Q: What does LAK on r2SCAN geometries give for an O atom (bonded to 1 Ga and 3 Zn at 1.83 to 2.08 Å) in amorphous InGaZnO4 quenched at 270 K/ps (pristine structure from quench run 3) (remark: such values missed their lab check; a learned potential made the glass)?
A: The oxygen-17 quadrupolar coupling C_Q is -1.57 MHz.

Task: estimate the LAK on r2SCAN geometries result for an O atom (bonded to 3 In and 1 Ga; 3.07 Å from the defect) at an O vacancy (charge 0; the missing O was bonded to 2 Ga and 1 Zn; nearest metals Zn at 1.5 Å, Ga at 1.6 Å, Ga at 2.3 Å, Ga at 2.5 Å and Ga at 3.4 Å) in amorphous In-Ga-Zn oxide (In:Ga:Zn = 2:1:1) (remark: such values missed their lab check; a learned potential made the glass).
Answer: oxygen-17 quadrupolar coupling C_Q 1.86 MHz

Task: estimate the r²SCAN result for an O atom (bonded to 2 Ga and 2 Zn; 2.99 Å from the defect) at an O vacancy holding one H (charge +1; as H on metal; the missing O was bonded to 1 In, 1 Ga and 2 Zn; nearest metals Zn at 1.9 Å, Zn at 2.0 Å, Ga at 2.9 Å, Ga at 3.0 Å and In at 3.7 Å) in In-Ga-Zn oxide (amorphous, 4:2:3 metal atomic ratio) (remark: such values missed their lab check; a learned potential made the glass; includes a lasting rearrangement of the glass; the sign means little, as η is near 1).
Answer: oxygen-17 quadrupolar coupling C_Q 2.51 MHz and asymmetry parameter η of the electric field gradient tensor 0.97

Task: estimate the r²SCAN result for an O atom (bonded to 1 In and 3 Zn; 3.52 Å from the defect) at interstitial H (charge -1; as a hydroxyl; nearest metals Zn at 2.5 Å, Zn at 2.5 Å, Zn at 2.7 Å, In at 2.9 Å and Zn at 3.1 Å) in non-crystalline In-Zn oxide of metal composition In:Zn = 1:2 (remark: such values missed their lab check; a learned potential made the glass; it may ionize in a larger cell; metals trap two of the electrons, and in HSE06 such forms are almost never as stable as charge +1; includes a lasting rearrangement of the glass).
Answer: oxygen-17 quadrupolar coupling C_Q -1.16 MHz and asymmetry parameter η of the electric field gradient tensor 0.22

Q: What does r²SCAN give for an O atom (bonded to 1 In and 3 Ga; 3.40 Å from the defect) at interstitial H (charge -1; as H on metal; nearest metals Ga at 1.7 Å, In at 2.0 Å, Ga at 3.1 Å, Ga at 3.2 Å and Ga at 3.2 Å) in non-crystalline In-Ga oxide of metal composition In:Ga = 1:5 (remark: such values missed their lab check; a learned potential made the glass; usually not the lowest form at this charge; includes a lasting rearrangement of the glass)?
A: The oxygen-17 quadrupolar coupling C_Q is -2.00 MHz and the asymmetry parameter η of the electric field gradient tensor is 0.85.

Task: estimate the LAK on r2SCAN geometries result for an O atom (of a hydroxyl; neighbours Ga at 1.91 Å (which has 4 O), Ga at 1.98 Å (5 O), In at 2.50 Å (6 O); H at 0.983 Å; 0.98 Å from the defect) at interstitial H (charge +1; as a hydroxyl; nearest metals Ga at 2.4 Å, Ga at 2.5 Å, Ga at 2.8 Å, Ga at 2.8 Å and In at 3.2 Å) in In-Ga-Zn oxide (amorphous, 2:3:1 metal atomic ratio) (remark: such values missed their lab check; a learned potential made the glass; the sign means little, as η is near 1).
Answer: oxygen-17 quadrupolar coupling C_Q -5.28 MHz and asymmetry parameter η of the electric field gradient tensor 0.84

Task: estimate the r²SCAN result for an O atom (bonded to 3 Ga at 1.87 to 1.90 Å) in amorphous Ga2O3 (defect-free, quenched sample 2) (remark: such values missed their lab check; a learned potential made the glass).
Answer: oxygen-17 quadrupolar coupling C_Q 5.60 MHz and asymmetry parameter η of the electric field gradient tensor 0.14

Q: What does HSE06 on r2SCAN geometries give for an O atom (bonded to 4 In; 3.95 Å from the defect) at an O vacancy (charge 0; the missing O was bonded to 2 In and 1 Ga; nearest metals In at 1.6 Å, In at 1.8 Å, Ga at 2.2 Å, Ga at 3.6 Å and Ga at 3.7 Å) in non-crystalline In-Ga oxide of metal composition In:Ga = 1:1 (remark: such values missed their lab check; a learned potential made the glass)?
A: The oxygen-17 quadrupolar coupling C_Q is 3.25 MHz.

Q: What does HSE06 on r2SCAN geometries give for an O atom (bonded to 2 In and 2 Zn; 3.19 Å from the defect) at interstitial H (charge -1; as a hydroxyl; nearest metals In at 2.4 Å, Zn at 2.5 Å, Zn at 2.6 Å, Zn at 2.8 Å and Zn at 2.9 Å) in non-crystalline In-Zn oxide of metal composition In:Zn = 1:3 (remark: such values missed their lab check; a learned potential made the glass; it may ionize in a larger cell; metals trap two of the electrons, and in HSE06 such forms are almost never as stable as charge +1; includes a lasting rearrangement of the glass)?
A: The oxygen-17 quadrupolar coupling C_Q is 1.75 MHz.

Task: estimate the r2SCAN with semicore states result for an O atom (bonded to 1 Ga and 3 Zn at 1.90 to 2.09 Å) in In-Ga-Zn oxide (amorphous, 1:1:2 metal atomic ratio) (pristine structure from quench run 3) (remark: such values missed their lab check; a learned potential made the glass).
Answer: oxygen-17 quadrupolar coupling C_Q -4.18 MHz

Task: estimate the HSE06 on r2SCAN geometries result for an O atom (neighbours Ga at 1.84 Å (which has 4 O), Ga at 1.86 Å (4 O), Zn at 1.89 Å (4 O); 2.48 Å from the defect) at an O vacancy (charge +2; the missing O was bonded to 3 Ga; nearest metals Ga at 2.5 Å, Ga at 2.7 Å, Ga at 3.3 Å, Zn at 3.3 Å and Zn at 3.4 Å) in In-Ga-Zn oxide (amorphous, 1:2:1 metal atomic ratio) (remark: such values missed their lab check; a learned potential made the glass; includes a lasting rearrangement of the glass).
Answer: oxygen-17 quadrupolar coupling C_Q 5.80 MHz and asymmetry parameter η of the electric field gradient tensor 0.27

Task: estimate the r²SCAN result for an O atom (bonded to 3 In at 2.06 to 2.18 Å) (the lower in coupling of 2 such) in non-crystalline In-Zn oxide of metal composition In:Zn = 5:1 (pristine structure from quench run 2) (remark: such values missed their lab check; a learned potential made the glass).
Answer: oxygen-17 quadrupolar coupling C_Q 3.79 MHz and asymmetry parameter η of the electric field gradient tensor 0.22

Task: estimate the r2SCAN with semicore states result for an O atom (bonded to 1 In, 1 Ga and 2 Zn at 1.89 to 2.23 Å) in In-Ga-Zn oxide (amorphous, 3:1:1 metal atomic ratio) (pristine structure from quench run 3) (remark: such values missed their lab check; a learned potential made the glass).
Answer: oxygen-17 quadrupolar coupling C_Q -1.96 MHz

Task: estimate the HSE06 on r2SCAN geometries result for an O atom (bonded to 1 In, 1 Ga and 1 Zn; 3.67 Å from the defect) at interstitial H (charge +1; as a hydroxyl; nearest metals In at 2.4 Å, In at 2.6 Å, Ga at 2.6 Å, Ga at 2.6 Å and Zn at 2.7 Å) in In-Ga-Zn oxide (amorphous, 3:2:1 metal atomic ratio) (remark: such values missed their lab check; a learned potential made the glass; the sign means little, as η is near 1).
Answer: oxygen-17 quadrupolar coupling C_Q -5.20 MHz

Task: estimate the LAK on r2SCAN geometries result for an O atom (bonded to 2 Ga and 1 Zn; 3.03 Å from the defect) at interstitial H (charge -1; as a hydroxyl; nearest metals Ga at 2.4 Å, Zn at 2.5 Å, Zn at 2.5 Å, Zn at 2.7 Å and Ga at 2.7 Å) in In-Ga-Zn oxide (amorphous, 1:3:2 metal atomic ratio) (remark: such values missed their lab check; a learned potential made the glass; metals trap two of the electrons, and in HSE06 such forms are almost never as stable as charge +1; includes a lasting rearrangement of the glass).
Answer: oxygen-17 quadrupolar coupling C_Q 4.74 MHz

Task: estimate the HSE06 on r2SCAN geometries result for an O atom (bonded to 3 Zn; to 1 In and 2 Zn without the defect; 2.94 Å from the defect) at an O vacancy holding one H (charge -1; as H on metal; the missing O was bonded to 1 In, 1 Ga and 2 Zn; nearest metals Ga at 1.9 Å, Zn at 2.0 Å, Zn at 2.3 Å, In at 2.9 Å and Zn at 3.5 Å) in In-Ga-Zn oxide (amorphous, 1:3:6 metal atomic ratio) (remark: such values missed their lab check; a learned potential made the glass; it may ionize in a larger cell; metals trap two of the electrons, and in HSE06 such forms are almost never as stable as charge +1).
Answer: oxygen-17 quadrupolar coupling C_Q 5.34 MHz

Task: estimate the LAK on r2SCAN geometries result for an O atom (neighbours Ga at 1.82 Å (which has 4 O), In at 2.12 Å (5 O), In at 2.20 Å (6 O); 3.98 Å from the defect) at interstitial H (charge -1; as H on metal; nearest metals In at 1.8 Å, In at 2.0 Å, In at 2.8 Å, In at 3.0 Å and In at 3.4 Å) in amorphous In-Ga-Zn oxide (In:Ga:Zn = 3:1:2) (remark: such values missed their lab check; a learned potential made the glass; usually not the lowest form at this charge; includes a lasting rearrangement of the glass).
Answer: oxygen-17 quadrupolar coupling C_Q 4.67 MHz and asymmetry parameter η of the electric field gradient tensor 0.19

Task: estimate the HSE06 on r2SCAN geometries result for an O atom (neighbours In at 2.20 Å (which has 5 O), In at 2.21 Å (5 O), In at 2.30 Å (5 O), In at 2.37 Å (5 O); 2.26 Å from the defect) at an O vacancy holding one H (charge +1; as H on metal; the missing O was bonded to 4 In; nearest metals In at 1.9 Å, In at 2.3 Å, In at 2.3 Å, In at 2.4 Å and In at 3.8 Å) in amorphous In-Ga-Zn oxide (In:Ga:Zn = 5:1:6) (remark: such values missed their lab check; a learned potential made the glass).
Answer: oxygen-17 quadrupolar coupling C_Q 2.31 MHz and asymmetry parameter η of the electric field gradient tensor 0.62

Q: What does r²SCAN give for an O atom (bonded to 1 Ga and 3 Zn at 1.85 to 2.01 Å) in In-Ga-Zn oxide (amorphous, 1:1:4 metal atomic ratio) (pristine structure from quench run 2) (remark: such values missed their lab check; a learned potential made the glass)?
A: The oxygen-17 quadrupolar coupling C_Q is 2.11 MHz and the asymmetry parameter η of the electric field gradient tensor is 0.76.

Task: estimate the HSE06 on r2SCAN geometries result for an O atom (bonded to 1 In, 1 Ga and 2 Zn; 3.35 Å from the defect) at an O vacancy (charge 0; the missing O was bonded to 1 In, 1 Ga and 2 Zn; nearest metals Zn at 1.7 Å, In at 1.7 Å, Ga at 2.0 Å, Zn at 2.4 Å and Zn at 3.5 Å) in In-Ga-Zn oxide (amorphous, 2:1:3 metal atomic ratio) (remark: such values missed their lab check; a learned potential made the glass; it may ionize in a larger cell; includes a lasting rearrangement of the glass).
Answer: oxygen-17 quadrupolar coupling C_Q -2.76 MHz

Q: What does HSE06 on r2SCAN geometries give for an O atom (bonded to 2 In, 1 Ga and 1 Zn; 2.54 Å from the defect) at an O vacancy holding one H (charge +1; as H on metal; the missing O was bonded to 2 In, 1 Ga and 1 Zn; nearest metals Ga at 2.0 Å, Zn at 2.2 Å, In at 2.4 Å, In at 2.6 Å and In at 2.8 Å) in In-Ga-Zn oxide (amorphous, 4:1:1 metal atomic ratio) (remark: such values missed their lab check; a learned potential made the glass)?
A: The oxygen-17 quadrupolar coupling C_Q is 2.79 MHz.

Task: estimate the r²SCAN result for an O atom (bonded to 4 In; 2.92 Å from the defect) at interstitial H (charge -1; as H on metal; nearest metals Zn at 1.7 Å, In at 1.8 Å, Zn at 2.5 Å, In at 2.8 Å and Zn at 3.3 Å) in amorphous In-Zn oxide (In:Zn = 1:1) (remark: such values missed their lab check; a learned potential made the glass; usually not the lowest form at this charge).
Answer: oxygen-17 quadrupolar coupling C_Q 2.02 MHz and asymmetry parameter η of the electric field gradient tensor 0.25

Task: estimate the LAK on r2SCAN geometries result for an O atom (bonded to 1 In and 2 Ga; 2.85 Å from the defect) at an O vacancy (charge +2; the missing O was bonded to 4 Ga; nearest metals Ga at 2.1 Å, Ga at 2.1 Å, Ga at 2.1 Å, Ga at 2.2 Å and Ga at 3.3 Å) in non-crystalline In-Ga oxide of metal composition In:Ga = 1:2 (remark: such values missed their lab check; a learned potential made the glass; the sign means little, as η is near 1).
Answer: oxygen-17 quadrupolar coupling C_Q 4.44 MHz

Task: estimate the r²SCAN result for an O atom (bonded to 2 Ga and 2 Zn; to 2 Ga and 1 Zn without the defect; 3.34 Å from the defect) at interstitial H (charge +1; as a hydroxyl; nearest metals Zn at 2.4 Å, Ga at 2.6 Å, Ga at 2.6 Å, Zn at 2.8 Å and Zn at 2.8 Å) in amorphous Ga-Zn oxide (Ga:Zn = 5:1) (remark: such values missed their lab check; a learned potential made the glass).
Answer: oxygen-17 quadrupolar coupling C_Q -1.85 MHz and asymmetry parameter η of the electric field gradient tensor 0.66

Task: estimate the r²SCAN result for an O atom (bonded to 4 Zn; 2.97 Å from the defect) at interstitial H (charge -1; as H on metal; nearest metals Zn at 1.6 Å, Zn at 1.9 Å, Zn at 2.4 Å, Zn at 2.4 Å and Zn at 2.9 Å) in non-crystalline In-Zn oxide of metal composition In:Zn = 1:5 (remark: such values missed their lab check; a learned potential made the glass; usually not the lowest form at this charge).
Answer: oxygen-17 quadrupolar coupling C_Q -1.99 MHz and asymmetry parameter η of the electric field gradient tensor 0.70